Simulation summary

We ran DFT-LDA on a sheet of Sn2SSe (Amm2) (4 layers) and found that its cleavage energy is 0.45 J/m².
When a sheet of VOCl (Pmmn) (2 layers) is calculated with rev-vdW-DF2, the cleavage energy is 0.23 J/m².